monoclinic NaSn(CO₃)(PO₄) in P2₁/m
functional: r2SCAN
theoretical band gap Eg: 4.20 eV

monoclinic Fr₅PuO₆ in C2/m
functional: r²SCAN+U
Pu-site μ_spin magnitude (incl. SOC): 1.19 μ_B
total spin magnetic moment with spin-orbit coupling: 0.97 μB per formula unit

triclinic C₁₄H₃₀CuN₈O₂S₂ in P1̄
functional: r²SCAN+rVV10
magnetization: 0.024 T

monoclinic Ag₃OF in C2/m
functional: HSE06
theoretical band gap Eg: 0.56 eV

Sr2InGa3 in Fmmm
functional: r2SCAN
worst-axis resistivity scaling figure of merit ρ0 × λ: 34.3 ×10⁻¹⁶ Ω m²

tetragonal BiIn₂Te₄ in I4/m
functional: HSE06
theoretical band gap Eg: 0.95 eV

tetragonal Sr₄MnF₁₀ in I4/m
functional: r²SCAN+U
bulk modulus divided by modulus of rigidity: 2.80
P-wave velocity VP: 5.24 km/s
shear wave velocity: 2.58 km/s
average acoustic velocity: 2.89 km/s
Debye temperature θD: 348 K
glass limit of κ_lat: 0.94 W/(m·K)

hexagonal Ca₂Ni₃Zn in P6₃/mmc
functional: r2SCAN
interband part of Im ε(ω) at a photon energy of 3 eV: 10
interband part of Im ε(ω) at a photon energy of 5 eV: 4.7